Computed values

Formula & Space group & Case & Method & Remark & Result \\
\hline
the aqueous cleavage of the Si-N bond of SiF2-NH in the ring SiF2NH(SiH2NH)2 (a cluster model of silicon nitride) by F⁻ & - & 3 further explicit waters, etchant at 1 mol/L, associative path & ωB97M-V/SMD//B3LYP-D4 & this method missed its lab check & E$_{elec}$(RC) rel. to isolated reactants -34.9 kJ/mol; ΔE$_{el}$(separated reactants → TS1, Si–O formation + H transfer) -6.1 kJ/mol; electronic energy of formation of the first intermediate (adduct) from the isolated reactants -47.9 kJ/mol; electronic energy of the second saddle point (2 H transferred) relative to the separated-reactant asymptote -11.8 kJ/mol; ΔE$_{el}$(separated reactants → adduct IM2) -71.3 kJ/mol; relative electronic energy of TS3 (Si–F bond forming, separated reactants = 0) -35.9 kJ/mol \\
one Ne atom on free-standing graphene with a divacancy & - & - & transition-state theory on HSE06-D3(BJ) on r²SCAN+rVV10 geometries & not checked against measurements; rough, by a factor of ten or more; no tunnelling & log10(rate/s⁻¹) for single-pore barrier crossing from the gas (p = 1 bar, T = 25 °C) -97.2; log10(rate/s⁻¹) for single-pore barrier crossing from the gas (p = 1 bar, T = 400 °C) -39.8 \\
gas-phase reaction SiFI3 → SiFI + I2 & - & - & CCSD(T)//PBE0-D3(BJ) & not checked against measurements & molar reaction enthalpy at 298 K 283.8 kJ/mol \\
Hf(MeCp)2Me(OMe) adsorbed on Si0.5Ge0.5(100)-(2×1), with one H on each dimer atom & - & coverage 0.41 per nm², intact & r²SCAN+rVV10 & one random arrangement of the alloy & deformation energy of the substrate 0.01 eV; deformation energy of the adsorbate 0.01 eV; ΔE$_{int}$ of the deformed adsorbate and slab -0.66 eV; nonlocal correlation contribution to the adsorption energy (dispersion) -0.53 eV \\
interstitial O in amorphous In-Ga-Zn oxide (In:Ga:Zn = 1:3:2) & - & at a site where it rests at charge 0 as a peroxide ion, with O bonded to Ga at 1.87 Å, Zn at 2.13 Å, In at 2.46 Å, and O bonded to In at 2.18 Å, In at 2.26 Å, Fermi level at the conduction band minimum, against ½O2 & DD-PBE0 & a learned potential made the glass; not checked against measurements, and a related check on crystals missed; one site in one model & formation energy in charge state 0 0.73 eV; formation energy in charge state -2 -2.63 eV \\
beta-silicon nitride & - & Ir$_{\mathrm{Si}}$ defect, net spin 1 μB at charge -4 and 0 μB at charge -5 & DD-r²SCAN & an unsure charge correction; such values missed their lab check & free-to-bound emission linewidth at 0 K (hole capture in charge state -5) 0.51 eV \\
Ru(CH$_{2}$CHCHCH) adsorbed on the Ru (10-15) facet & - & - & rev-vdW-DF2 & this method missed its lab check & formation energy, ΔE$_{form}$, using solid Ru, CH$_{4}$ gas and H$_{2}$ gas as references 2.54 eV \\
clean m-HfO$_{2}$(-111) & - & recoil ejection of O from the surface, kick along the outward normal to the O atom, which has 2 O-Hf bonds to the surface and is outermost, 1.31 nm² cell at 0 K & r²SCAN molecular dynamics & not checked against measurements; from the kinematics of one elastic head-on hit from behind, so not a sputtering threshold & kinematic minimum of the He ion energy for producing the threshold recoil 16.7 eV; kinematic minimum of the Ne ion energy for producing the threshold recoil 10.8 eV; kinematic minimum of the Ar ion energy for producing the threshold recoil 13.1 eV; kinematic minimum of the Kr ion energy for producing the threshold recoil 19.9 eV; kinematic minimum of the Xe ion energy for producing the threshold recoil 27.6 eV; threshold electron energy for knock-on ejection 72.8 keV \\
otherwise clean Si(001)-2×1 & - & reaction SiHCl2* → SiHCl* + Cl* (decomposition of an adsorbed fragment; the group's Cl moves to a surface Si atom that is three or more bonds from its site, and its Si atom bonds to a surface Si atom that is two bonds from its site) at the two atoms of one dimer (Si-SiHCl2 and Si-H), 2.36 nm² cell & r²SCAN+rVV10 & a state with two lone dangling bonds may have a lower, spin-polarized form & zero-point correction to ΔE$_{rxn}$ 0.01 eV \\
wurtzite gallium nitride & No. 186 & Al$_{\mathrm{i}}$ defect, charge +3, no free-carrier scattering, 1e20 defects/cm³, averaged over directions & HSE06 (partly with r²SCAN force constants) + T-matrix and Boltzmann transport & the same calculation in r2SCAN missed its lab check on dopants that give free carriers; the defect's scattering is probably a little low & relative lowering of the 300 K lattice thermal conductivity 67 %; excess thermal resistivity at 300 K 8.6 m K/kW \\
zincblende aluminum antimonide & - & Ge$_{\mathrm{Sb}}$ defect, charge -1, no free-carrier scattering & PBEsol (partly with r²SCAN force constants) + T-matrix and Boltzmann transport & the same calculation in r2SCAN missed its lab check on dopants that give free carriers; the defect's scattering is probably a little low & critical defect concentration for a 10% drop in κ$_{L}$ at 300 K 3.9e+19 cm^-3; critical defect concentration for a 50% drop in κ$_{L}$ at 300 K 6.3e+20 cm^-3 \\
Ir(111) with 1.0×10¹⁴ cm⁻² Br adsorbed on the terrace & - & etch step *Ir + *Br → IrBr(g) (the Ir is an adatom, and takes Br from the terrace), 1.02 nm² cell & transition-state theory on r²SCAN+rVV10 & not checked against measurements; the products lie above the transition state & log10 of the first-order rate constant k (s⁻¹) for crossing the barrier at 25 °C 9.8; log10 of the first-order rate constant k (s⁻¹) for crossing the barrier at 250 °C 11.0; log10 of the first-order rate constant k (s⁻¹) for crossing the barrier at 600 °C 11.6 \\
aluminum (Al) & No. 225 & freestanding (100) thin film (t = 0.8 nm), 4 atomic layers & RPBE on rescaled r²SCAN geometries & not checked against measurements & E − E$_{bulk}$ per atom at 0 K 0.225 eV per atom; effective surface energy γ$_{eff}$ at 0 K (excess energy per nominal area) 0.87 J m-2 \\
the reaction MoOCl4* + Si* → MoOCl3* + SiCl* on Si-terminated Mo5Si3(110) & - & - & r²SCAN+rVV10//rev-vdW-DF2 & this method puts whole depositions too far uphill; a bond is so stretched that an adsorbate may be little more than its pieces & reaction energy E$_{rxn}$, non-interacting separate adsorbates -1.08 eV \\
a vacancy of S beside a vacancy of S in the same plane in free-standing monolayer 2H-MoS2 & - & - & rev-vdW-DF2 & not checked against measurements & charge-neutral formation energy, α-S reference 5.62 eV; E$_{form}$ of the neutral defect, Mo-rich 2.94 eV; E$_{form}$ of the neutral defect, S-rich 5.62 eV \\
titanium nitride (TiN) & No. 225 & neutral V$_{\mathrm{Ti}}$ defect & r²SCAN & not checked against measurements & formation energy referenced to bulk Ti 3.11 eV \\
Al$_{2}$Ca & No. 227 & 0.2 at.% excess Al & r²SCAN + transition-state theory with r²SCAN vibrations & this method missed its lab check on diffusion in compounds; a lower path may exist & local Arrhenius slope at 300 °C, as an activation energy, of the net-transport (not tracer) diffusivity of Al 1.66 eV; base-10 logarithm of the net-transport diffusion coefficient of aluminum, as distinct from its tracer value, in cm²/s at 100 °C -29.2; base-10 logarithm of the net-transport diffusion coefficient of aluminum, as distinct from its tracer value, in cm²/s at 300 °C -21.6; base-10 logarithm of the net-transport diffusion coefficient of aluminum, as distinct from its tracer value, in cm²/s at 400 °C -19.2; D$_{0}$ of Al for net transport (not tracer diffusion) 9e-08 cm²/s; activation volume for net-transport (non-tracer) diffusion of Al 1.25 atomic volumes \\
net ALD reaction W(C$_{6}$H$_{6}$)$_{2}$(g) + 4 SiH$_{3}$Cl(g) → WSi$_{2}$(s) + 6 H$_{2}$(g) + 6 C$_{2}$H$_{2}$(g) + 2 SiCl$_{2}$(g) & - & - & optB88-vdW//rev-vdW-DF2 & this method missed its lab check, putting depositions too far uphill & electronic reaction energy ΔE$_{r}$ 13.11 eV; ΔG$_{rxn}$ (200 °C, each gas at 1 bar) 5.93 eV; ΔG$_{rxn}$ (300 °C, each gas at 1 bar) 4.60 eV; ΔG$_{rxn}$ (400 °C, each gas at 1 bar) 3.26 eV \\
polar orthorhombic (Pca21) Hf0.5Zr0.5O2 with Y on 6.25% of the cation sites and Ta on 6.25% of the cation sites & - & (001) film at 0% biaxial strain, one quasi-random Hf14Zr14Y2Ta2O64 cell, single domain, axis 1 the long one and 3 along the polarization as counted from fluorite & r²SCAN+rVV10 & - & clamped-ion piezoelectric stress constant e33 0.64 C/m2; e33, ionic part -2.18 C/m2; elastic stiffness coefficient C33, clamped-ion contribution 437 GPa \\
NH$_{3}$ adsorbed on Ru/Si-terminated CsCl-type RuSi(110) & - & 0.97 nm² cell & harmonic free energies on rev-vdW-DF2 & not checked against measurements; rough, and ignores reactions & equilibrium adlayer density at 200 °C in 10 Pa NH$_{3}$ 0.0 per nm²; equilibrium adlayer density at 300 °C in 10 Pa NH$_{3}$ 0.0 per nm²; equilibrium adlayer density at 400 °C in 10 Pa NH$_{3}$ 0.0 per nm² \\
atomic O adsorbed on bare hexagonal La2O3(0001) & - & coverage 0.83 per nm² & rev-vdW-DF2//r²SCAN+rVV10 & not checked against measurements & adsorption energy, negative when adsorption is favourable -3.12 eV; adsorption energy E$_{ads}$, with ½ E(O$_{2}$) as the adsorbate reference -0.04 eV \\
elementary step CH$_{3}$C(CH)NC* → CH$_{3}$CCH* + CN* on NiSi(111) with mixed Ni/Si termination & - & - & harmonic transition-state theory on optB88-vdW//rev-vdW-DF2 & the same calculation in rev-vdW-DF2 missed its lab check on barriers & base-10 logarithm of the per-site reverse rate constant in s⁻¹ at 300 °C and unit coverages 1.4 \\
α-cristobalite SiO$_{2}$(101) slab with single (Q3) silanols at a coverage of 4.9 nm⁻² & - & C atom (in C3H10N, which has no bond to the surface; bonded to 3 H and N) of reacted HNEtMe (turned into C3H10N (with H from the slab, with no bond to the surface)), coverage 0.61 per nm² & PBEsol ΔSCF on r²SCAN+rVV10 geometries & its lab check passed, but had no case like this; other products may be lower & C 1s BE (vs. E$_{vac}$ of the adsorbate-free surface, one-point calibration to experiment) 292.38 eV \\
Ga in place of one Si atom 2.7 Å below the Si-terminated hexagonal MoSi2(10-11) surface & - & - & r²SCAN+rVV10 on rescaled rev-vdW-DF2 geometries & the same calculation in rev-vdW-DF2 missed its lab check on pure metals & substitutional incorporation energy (Ga source: gaseous GaH$_{3}$ minus 3/2 H$_{2}$, Si sink: crystalline Si) -1.08 eV; energy of segregation from the corresponding site 4.5 Å deep to this site (negative if favorable) 0.00 eV \\
O-vacancy defect near the interface of an amorphous HfO$_{2}$ film on amorphous In$_{3}$GaZn$_{2}$O$_{8}$ & - & 2.0 Å into the amorphous HfO2 from interface 1, at a site bonded to 2 Hf + 1 Zn & HSE & one site in one model; one charge is only metastable; the carrier is trapped on other atoms nearby; not converged with the cell's size; this method missed its lab check & trap energy E$_{T}$ − E$_{V}$ for the +1/0 transition, with respect to the a-In$_{3}$GaZn$_{2}$O$_{8}$ valence band 2.32 eV; E$_{c}$ − E(+1/0), amorphous In$_{3}$GaZn$_{2}$O$_{8}$ -0.05 eV; trap energy E$_{T}$ − E$_{V}$ for the +1/0 transition, with respect to the a-HfO$_{2}$ valence band 2.75 eV; E$_{c}$ − E(+1/0), amorphous HfO$_{2}$ 2.80 eV \\
amorphous InGaZnO4 & - & O vacancy holding two H (charge +1; as two H on metals; the missing O was bonded to 1 Ga and 2 Zn; nearest metals Zn at 1.7 Å, Zn at 2.6 Å, Ga at 3.5 Å, Zn at 3.5 Å and Zn at 3.5 Å) & HSE & not checked against measurements; a learned potential made the glass & energy with respect to the mean of the two adjacent charge states (positive means this state is never stable) 1.64 eV \\
gaseous Sb(SiH3) & - & name: (silyl)antimony & PBE0-D3(BJ)//ωB97X-D3(BJ) & the singlet is spin-contaminated, so the true gap is probably about twice this & electronic energy of the singlet state with respect to the triplet state 0.29 eV \\
Cu2O & Pn-3m & K on Cu's site & r²SCAN & - & Bader charge of the K atom in charge state 0 0.78 e \\
vapor-phase SiF$_{2}$ insertion into a bond of MoO$_{2}$I$_{2}$ producing MoO$_{2}$(SiF$_{2}$I)I & - & - & PW6B95-D3(BJ) on a saddle from the learned potential OrbMol-v2 & not checked against measurements; DFT didn't confirm this saddle & TS electronic energy relative to the isolated reactants (singlet surface, step 1 of 2) -19.2 kJ/mol; TS electronic energy relative to the isolated reactants (singlet surface, step 2 of 2) -66.7 kJ/mol \\
SiH(CH$_{3}$)$_{3}$ adsorbed on the Mo (110) facet & - & - & r²SCAN+rVV10//rev-vdW-DF2 & the same calculation in rev-vdW-DF2 missed its lab check; some starts fell apart, so it may be short-lived & surface binding energy of the adsorbate, E$_{b}$ (negative if bound) -0.55 eV; energy of formation from CH$_{4}$(g), SiH$_{4}$(g) and H$_{2}$(g) 0.19 eV \\
pristine W(110) & - & ordered monolayer of the phosphonic acid C12H24F3O3P (R-PO(OH)2 → RPO3H* + ½ H2, R = 12,12,12-trifluorododecyl), 3.54 molecules per nm², 1 per cell & rev-vdW-DF2 & this kind of calculation missed its lab check; such tilts were far too large & off-normal tilt of the molecular chains 49 deg \\
bare Cu(111) & - & reaction [C6H5S]* + Hf(NMe2)4 → NMe2* + [C6H5S]Hf(NMe2)3 (Hf(NMe2)4 = tetrakis(dimethylamido)hafnium) at a full inhibitor layer of benzenethiol (bound by PhSH → C6H5S* + ½ H2; 5.4 per nm²), less one molecule per cell,, 1.48 nm² cell & optB88-vdW//r²SCAN+rVV10 & not checked against measurements; a higher saddle may lie on the way; an inhibitor lifts off the surface, over an unknown barrier; from a constrained structure, not a true saddle & apparent barrier (transition state vs. separated reactants) 1.13 eV; reaction barrier from the adsorbed state 1.96 eV \\